Calculated properties

amorphous oxide with a metal composition of In:Ga:Zn = 1:1:2, Ga atom (bonded to 4 O; 3.43 Å from the defect) at an O vacancy (charge +2; the missing O was bonded to 4 In; nearest metals In at 2.3 Å, In at 2.4 Å, In at 2.4 Å, Zn at 2.8 Å and In at 3.3 Å) / HSE06 on r2SCAN geometries (remark: such values missed their lab check; a learned potential made the glass; includes a lasting rearrangement of the glass; the sign means little, as η is near 1) / quadrupole coupling C_Q of ⁷¹Ga: -22.6 MHz
Al3Ni (Pnma), V_{Al}-C_{i}, Al vacancy at Wyckoff 4c / LAK + defect scattering theory (remark: not checked against measurements) / residual resistivity in the dilute limit (averaged over directions): 33.4 μΩ cm per at.%
diffusion of the pair of substitutional Mn and a vacancy on Si sites in bulk fluorite NiSi2 / DFT-PBEsol (remark: not checked against measurements) / migration barrier: 1.28 eV
NiCl2(10-14) slab, ligand transfer Cl* + SiI(CH3)3 → I* + SiCl(CH3)3, which hands I to a top Ni atom (originally bonded to 5 Cl), simulation cell with a 1.44 nm² cross-section parallel to the surface / r2SCAN+rVV10 / zero-point correction to the activation barrier (from the adsorbed state): -0.01 eV / zero-point correction to the transition-state energy (relative to the separated reactants): -0.01 eV / zero-point correction to the adsorption energy before reaction: 0 eV / zero-point correction to the reaction energy (from the separated reactants to the separated products): 0.00 eV